Computed values

Calculations on rupture of the Ge–Si linkage of GeH$_2$(SiH$_3$)-SiH$_3$ (a molecular model of SiGe) on attack by HF together with HCl in water (3 extra explicit H2O, [preassociated etchant] = 1 M, direct route, no adduct) with ωB97M-V/C-PCM//B3LYP-D4 (remark: this method missed its lab check; ωB97M-V's barriers for Ge and SiGe are far above those from measured etch rates) yield a Gibbs energy barrier at 25 °C (largest rise from the reactants or any minimum reached first) of 172.2 kJ/mol and a log10 of the Eyring rate per bond in s⁻¹ (25 °C, 1 mol/L of preassociated etchant) of -17.4.
With r2SCAN-D4/SMD//B3LYP-D4, we obtain for aqueous-phase Si–H hydrolysis of Si(OH)F$_2$-H by H2O (in pure water, 3 extra waters treated explicitly, associative pathway other than the most favorable one found) (remark: this method missed its lab check) a Gibbs energy barrier at 25 °C (largest rise from the reactants or any minimum reached first) of 56.4 kJ/mol.
With r2SCAN-D4/SMD//B3LYP-D4, we obtain for the aqueous cleavage of the Ga-O bond of Ga(OH)2(H2O)-OSn(OH)3 (a cluster model of an oxide of In, Ga, Zn or Sn, such as IGZO or ITO) by oxalic acid (3 additional explicit water molecules, 1 M etchant, pathway in which the metal first binds the incoming group) (remark: this method missed its lab check; the metal has fewer neighbors than in many solids, so may react far more easily than its film; the metal may hold too few waters; ωB97M-V's barriers on metals are below measured ones; forms with a further bridge, which can be much lower, were left out) a Gibbs energy barrier at 25 °C (largest rise from the reactants or any minimum reached first) of 64.4 kJ/mol and a log10 of the Eyring rate per bond in s⁻¹ (25 °C, 1 mol/L of etchant) of 1.5.
Calculations on splitting of Si(OH)$_2$F–CH$_3$ (a cluster mimicking low-k organosilica) at the Si–C bond by HF under aqueous conditions (3 extra explicit H2O, [etchant] = 1 M, associative pathway) with ωB97M-V/SMD//B3LYP-D4 (remark: this method missed its lab check) yield a Gibbs energy barrier at 25 °C (largest rise from the reactants or any minimum reached first) of 150.4 kJ/mol, a log10 of the Eyring rate per bond in s⁻¹ (25 °C, 1 mol/L of etchant) of -13.5 and a log10 of the second-order Eyring rate constant per bond in L mol⁻¹ s⁻¹ (25 °C, dilute limit) of -13.5.
Calculations on the aqueous cleavage of the Si-O bond of Si(OH)2-O in the ring Si(OH)2O(Si(OH)2O) (a cluster model of strained SiO2) by H3PO4 (3 further explicit waters, etchant at 1 mol/L, associative path) with ωB97M-V/SMD//B3LYP-D4 (remark: this method missed its lab check) yield a Gibbs energy barrier at 25 °C (largest rise from the reactants or any minimum reached first) of 19.7 kJ/mol, a log10 of the Eyring rate per bond in s⁻¹ (25 °C, 1 mol/L of etchant) of 9.3 and a log10 of the second-order Eyring rate constant per bond in L mol⁻¹ s⁻¹ (25 °C, dilute limit) of 9.3.
With PBE0-D3(BJ)/SMD//B3LYP-D4, we obtain for the Si–H bond-breaking reaction of SiH(GeH$_3$)F–H, a cluster model for SiGe, with OH⁻(aq) (3 added explicit waters, c(etchant) = 1 mol/L, associative path instead of the lowest path located) (remark: this method missed its lab check; rough, as a constrained structure stands in for a saddle) a Gibbs energy barrier at 25 °C (largest rise from the reactants or any minimum reached first) of 47.9 kJ/mol.
With ωB97M-V/C-PCM//B3LYP-D4, we obtain for the aqueous cleavage of the Sn-N bond of Sn(OH)3-NHSn(OH)3 (a cluster model of the oxidised surface of a nitride of Sn) by H2O2 (keeping its O-O bond) (3 further explicit waters, etchant at 1 mol/L, a path on which the metal first binds the new group) (remark: this method missed its lab check; a lower path may exist; the metal has fewer neighbors than in many solids, so may react far more easily than its film; the metal may hold too few waters; ωB97M-V's barriers on metals are below measured ones; forms with a further bridge, which can be much lower, were left out) a Gibbs energy barrier at 25 °C (largest rise from the reactants or any minimum reached first) of 100.1 kJ/mol and a log10 of the Eyring rate per bond in s⁻¹ (25 °C, 1 mol/L of etchant) of -4.7.
Calculations on the aqueous cleavage of the Si-Si bond of Si(OH)-Si under the dimer of a nine-atom cage cut from Si(100) and capped with H (a cluster model of silicon) by water (3 further explicit waters, in pure water, direct path with no adduct) with LC-ωPBE-D3(BJ)/SMD//B3LYP-D4 (remark: this method missed its lab check) yield a Gibbs energy barrier at 25 °C (largest rise from the reactants or any minimum reached first) of 106.1 kJ/mol and a log10 of the Eyring rate per bond in s⁻¹ (25 °C, in pure water) of -5.8.
With ωB97M-V/C-PCM//B3LYP-D4, we obtain for the aqueous-phase attack of the H$_2$PO$_4$⁻ ion that cleaves the Si–N bond of Si(NHSiH$_3$)$_2$(OH)-NHSiH$_3$ (a cluster representing silicon nitride) (3 added explicit waters, c(etchant) = 1 mol/L, associative path instead of the lowest path located) (remark: this method missed its lab check; ωB97M-V's Si-N barriers are far below those from measured etch rates) a Gibbs energy barrier at 25 °C (largest rise from the reactants or any minimum reached first) of 60.8 kJ/mol.
Calculations on aq. HO$_2$⁻ oxidation of GeH(GeH$_3$)(SiH$_3$)-SiH$_3$ (Ge-Si bond, cluster model for SiGe) (3 additional explicit water molecules, 1 M etchant, stepwise oxidation) with ωB97M-V/C-PCM//B3LYP-D4 (remark: this method missed its lab check; ωB97M-V's barriers for Ge and SiGe are far above those from measured etch rates) yield a Gibbs energy barrier at 25 °C (largest rise from the reactants or any minimum reached first) of 39.6 kJ/mol and a log10 of the Eyring rate per bond in s⁻¹ (25 °C, 1 mol/L of etchant) of 5.8.
With ωB97M-V/C-PCM//B3LYP-D4, we obtain for the B-O bond-breaking reaction in wet etching of borosilicate glass (modeled as a B(OH)$_2$-OSi(OH)$_3$ cluster) by aqueous H$_2$F$_3$⁻ (3 extra explicit H2O, [etchant] = 1 M, associative pathway) (remark: this method missed its lab check) a Gibbs energy barrier at 25 °C (largest rise from the reactants or any minimum reached first) of 41.0 kJ/mol and a log10 of the Eyring rate per bond in s⁻¹ (25 °C, 1 mol/L of etchant) of 5.6.
Calculations on rupture of the Ge–Si bond of Ge(SiH$_3$)(OH)$_2$-SiH$_3$ (a molecular model of SiGe) on water attack assisted by 1,2-diaminoethane in aqueous medium (3 extra explicit H2O, [etchant] = 1 M, associative pathway) with PBE0-D3(BJ)/SMD//B3LYP-D4 (remark: this method missed its lab check; ωB97M-V's barriers for Ge and SiGe are far above those from measured etch rates) yield a Gibbs energy barrier at 25 °C (largest rise from the reactants or any minimum reached first) of 89.7 kJ/mol and a log10 of the Eyring rate per bond in s⁻¹ (25 °C, 1 mol/L of etchant) of -2.9.
With ωB97M-V/SMD//B3LYP-D4, we obtain for the aqueous hydrolysis of the Si-N bond of Si(NHSiH$_3$)$_3$-NH$_2$ (Si3N4 cluster model) assisted by ethylenediamine (EDA) (3 added explicit waters, c(etchant) = 1 mol/L, associative path instead of the lowest path located) (remark: this method missed its lab check; ωB97M-V's Si-N barriers are far below those from measured etch rates) a Gibbs energy barrier at 25 °C (largest rise from the reactants or any minimum reached first) of 73.7 kJ/mol.
Calculations on the aqueous cleavage of the Si-Ge bond of SiH(GeH3)2-GeH3 (a cluster model of SiGe) by water (3 further explicit waters, in pure water, associative path) with LC-ωPBE-D3(BJ)/SMD//B3LYP-D4 (remark: this method missed its lab check; ωB97M-V's barriers for Ge and SiGe are far above those from measured etch rates) yield a Gibbs energy barrier at 25 °C (largest rise from the reactants or any minimum reached first) of 133.0 kJ/mol and a log10 of the Eyring rate per bond in s⁻¹ (25 °C, in pure water) of -10.5.
Calculations on the reaction of HF$_2$⁻(aq) with the low-k SiOCH model cluster Si(CH$_3$)$_2$(OH)-OSi(OH)$_3$ that cleaves the Si–O bond (3 more waters included explicitly, 1 mol dm⁻³ etchant, proceeds directly with no adduct) with ωB97M-V/SMD//B3LYP-D4 (remark: this method missed its lab check; a lower path may exist) yield a Gibbs energy barrier at 25 °C (largest rise from the reactants or any minimum reached first) of 79.0 kJ/mol, a log10 of the Eyring rate per bond in s⁻¹ (25 °C, 1 mol/L of etchant) of -1.1 and a log10 of the second-order Eyring rate constant per bond in L mol⁻¹ s⁻¹ (25 °C, dilute limit) of -1.1.
With ωB97M-V/SMD//B3LYP-D4, we obtain for the hydrolytic cleavage by liquid water of the Si–O bond in Si(NHSiH$_3$)(OSiH$_3$)(OH)-OSiH$_3$ (a molecular model of SiO_xN_y) (pure water, 3 explicit water molecules added, via the associative pathway) (remark: this method missed its lab check) a Gibbs energy barrier at 25 °C (largest rise from the reactants or any minimum reached first) of 82.7 kJ/mol and a log10 of the Eyring rate per bond in s⁻¹ (25 °C, in pure water) of -1.7.
With PBE0-D3(BJ)/SMD//B3LYP-D4, we obtain for aqueous Si–N bond cleavage in Si(OH)$_3$-N(SiH$_3$)$_2$ (Si3N4 cluster model) by H2O with the assistance of H$_2$SO$_4$ (reactants plus 3 explicit H2O, preformed etchant complex conc. 1 M, associative mechanism, alt. to lowest path found) (remark: this method missed its lab check; ωB97M-V's Si-N barriers are far below those from measured etch rates) a Gibbs energy barrier at 25 °C (largest rise from the reactants or any minimum reached first) of 55.4 kJ/mol.
Calculations on the aqueous cleavage of the Si-Si bond of SiH(SiH3)F-SiH3 (a cluster model of silicon) by water (3 further explicit waters, in pure water, associative path) with r2SCAN-D4/SMD//B3LYP-D4 (remark: this method missed its lab check) yield a Gibbs energy barrier at 25 °C (largest rise from the reactants or any minimum reached first) of 82.9 kJ/mol and a log10 of the Eyring rate per bond in s⁻¹ (25 °C, in pure water) of -1.7.
Calculations on the aqueous cleavage of the Si-C bond of Si(OH)3-CH2SiH3 (a cluster model of SiC or SiCO) by water (no further explicit waters, etchant at 1 mol/L, direct path with no adduct) with LC-ωPBE-D3(BJ)/SMD//B3LYP-D4 (remark: this method missed its lab check) yield a Gibbs energy barrier at 25 °C (largest rise from the reactants or any minimum reached first) of 205.7 kJ/mol and a log10 of the Eyring rate per bond in s⁻¹ (25 °C, in pure water) of -23.3.
With ωB97M-V/SMD//B3LYP-D4, we obtain for the oxidation of the Si–H bond in Si(OH)$_3$-H by HO$_2$⁻ in water (3 additional explicit water molecules, 1 M etchant, stepwise oxidation) (remark: this method missed its lab check; probably too high, as this functional overestimates saddles with a long O-O bond) a Gibbs energy barrier at 25 °C (largest rise from the reactants or any minimum reached first) of 65.2 kJ/mol, a log10 of the Eyring rate per bond in s⁻¹ (25 °C, 1 mol/L of etchant) of 1.4 and a log10 of the second-order Eyring rate constant per bond in L mol⁻¹ s⁻¹ (25 °C, dilute limit) of 3.0.
With ωB97M-V/C-PCM//B3LYP-D4, we obtain for the aqueous cleavage of the Ge-Si bond of GeH(SiH3)(OH)-SiH3 (a cluster model of SiGe) by HF (3 further explicit waters, etchant at 1 mol/L, associative path) (remark: this method missed its lab check; ωB97M-V's barriers for Ge and SiGe are far above those from measured etch rates) a Gibbs energy barrier at 25 °C (largest rise from the reactants or any minimum reached first) of 164.0 kJ/mol and a log10 of the Eyring rate per bond in s⁻¹ (25 °C, 1 mol/L of etchant) of -15.9.
With PBE0-D3(BJ)/SMD//B3LYP-D4, we obtain for the aqueous cleavage of the Si-O bond of Si(OH)2-O in the ring Si(OH)2O(Si(OH)2O)3 (a cluster model of SiO2) by water (helped by H3PO4) (3 added explicit waters, c(etchant) = 1 mol/L, associative path instead of the lowest path located) (remark: this method missed its lab check) a Gibbs energy barrier at 25 °C (largest rise from the reactants or any minimum reached first) of 97.2 kJ/mol.
With PBE0-D3(BJ)/SMD//B3LYP-D4, we obtain for Si(OH)$_2$F–OSiH$_3$ + H2O (aqueous Si–O cleavage assisted by HF, SiO$_2$ cluster model) (3 extra explicit H2O, [etchant] = 1 M, associative pathway) (remark: this method missed its lab check) a Gibbs energy barrier at 25 °C (largest rise from the reactants or any minimum reached first) of 66.7 kJ/mol and a log10 of the Eyring rate per bond in s⁻¹ (25 °C, 1 mol/L of etchant) of 1.1.
With ωB97M-V/C-PCM//B3LYP-D4, we obtain for the aqueous cleavage of the Ge-H bond of GeH(GeH3)2-H (a cluster model of germanium) by two HF (3 further explicit waters, etchant at 1 mol/L, its parts already together, direct path with no adduct) (remark: this method missed its lab check; ωB97M-V's barriers for Ge and SiGe are far above those from measured etch rates) a Gibbs energy barrier at 25 °C (largest rise from the reactants or any minimum reached first) of 153.7 kJ/mol and a log10 of the Eyring rate per bond in s⁻¹ (25 °C, 1 mol/L of preassociated etchant) of -14.1.
With r2SCAN-D4/SMD//B3LYP-D4, we obtain for hydrolytic cleavage of the germanium–silicon bond of the SiGe model compound GeH$_2$(SiH$_3$)-SiH$_3$ by H2O in an aqueous medium (extra explicit H2O: 3, medium: pure water, mechanism: direct with no adduct, not the lowest path found) (remark: this method missed its lab check; ωB97M-V's barriers for Ge and SiGe are far above those from measured etch rates) a Gibbs energy barrier at 25 °C (largest rise from the reactants or any minimum reached first) of 184.7 kJ/mol.
Calculations on aqueous-phase oxidation of the Ge-H bond in the Ge(GeH$_3$)$_2$(OH)-H cluster model of Ge by the HO$_2$⁻ anion (3 additional explicit water molecules, 1 M etchant, single-step oxidation) with LC-ωPBE-D3(BJ)/SMD//B3LYP-D4 (remark: this method missed its lab check; B3LYP-D4 and ωB97M-V disagree, so the saddle may be misplaced; ωB97M-V's barriers for Ge and SiGe are far above those from measured etch rates) yield a Gibbs energy barrier at 25 °C (largest rise from the reactants or any minimum reached first) of 152.5 kJ/mol and a log10 of the Eyring rate per bond in s⁻¹ (25 °C, 1 mol/L of etchant) of -13.9.
With ωB97M-V/C-PCM//B3LYP-D4, we obtain for Si-Cl cleavage by HF$_2$⁻(aq) in Si(OH)$_3$-Cl (3 additional explicit waters, etchant concentration 1 mol/L, direct mechanism with no adduct formation, alternative to the lowest-energy path located) (remark: this method missed its lab check) a Gibbs energy barrier at 25 °C (largest rise from the reactants or any minimum reached first) of 31.1 kJ/mol.
Calculations on the aqueous cleavage of the In-O bond of In(OH)2(H2O)-OZn(OH)(H2O)2 (a cluster model of an oxide of In, Ga, Zn or Sn, such as IGZO or ITO) by oxalic acid (3 further explicit waters, etchant at 1 mol/L, a path on which the metal first binds the new group) with PBE0-D3(BJ)/SMD//B3LYP-D4 (remark: this method missed its lab check; the metal has fewer neighbors than in many solids, so may react far more easily than its film; the metal may hold too few waters; ωB97M-V's barriers on metals are below measured ones; forms with a further bridge, which can be much lower, were left out) yield a Gibbs energy barrier at 25 °C (largest rise from the reactants or any minimum reached first) of 36.6 kJ/mol and a log10 of the Eyring rate per bond in s⁻¹ (25 °C, 1 mol/L of etchant) of 6.4.
Calculations on the Ge–H bond-breaking reaction of GeH(SiH$_3$)(OH)–H, a cluster model for SiGe, with OH⁻(aq) (3 added explicit waters, c(etchant) = 1 mol/L, associative path instead of the lowest path located) with DLPNO-CCSD(T)/CBS//B3LYP-D4 plus ωB97M-V/SMD solvation (remark: this method missed its lab check; ωB97M-V's barriers for Ge and SiGe are far above those from measured etch rates) yield a Gibbs energy barrier at 25 °C (largest rise from the reactants or any minimum reached first) of 122.1 kJ/mol.
With LC-ωPBE-D3(BJ)/SMD//B3LYP-D4, we obtain for aqueous Ge-O scission with HF as the etching species (Ge(OH)$_3$-OGe(OH)$_3$ cluster for GeO$_2$) (3 extra explicit H2O, [etchant] = 1 M, associative pathway) (remark: this method missed its lab check) a Gibbs energy barrier at 25 °C (largest rise from the reactants or any minimum reached first) of 35.5 kJ/mol and a log10 of the Eyring rate per bond in s⁻¹ (25 °C, 1 mol/L of etchant) of 6.6.
With ωB97M-V/SMD//B3LYP-D4, we obtain for the aqueous cleavage of the B-O bond of B(OH)2-OSi(OH)3 (a cluster model of borosilicate glass) by water (helped by H3PO4) (3 further explicit waters, etchant at 1 mol/L, an alternative to the lowest path found, associative path) (remark: this method missed its lab check) a Gibbs energy barrier at 25 °C (largest rise from the reactants or any minimum reached first) of 57.4 kJ/mol.
Calculations on the reaction of F⁻(aq) with the low-k SiOCH model cluster SiF$_3$-CH$_3$ that breaks the Si–C bond (4 added explicit waters, c(etchant) = 1 mol/L, associative path instead of the lowest path located) with r2SCAN-D4/SMD//B3LYP-D4 (remark: this method missed its lab check; a structure keeps a stray imaginary mode) yield a Gibbs energy barrier at 25 °C (largest rise from the reactants or any minimum reached first) of 123.5 kJ/mol.